Calculated properties

a single Mo adatom on Cu(100) under 1.5% of biaxial compression; PBEsol (remark: not checked against measurements); lowest hopping diffusion barrier: 0.541 eV